Calculated properties

Crystal & Case & Functional & Remark & Energy of the transition state less that on the clean surface, both relative to the gas [eV] \\
\hline
splitting of AlH3(N(CH3)3)* into AlH3* and N(CH3)3* on the Mo(110) surface precovered with 14.3 Al per nm² & 1.12 nm² cell & RPBE//rev-vdW-DF2 & the clean surface was searched harder than the layer & 0.75 \\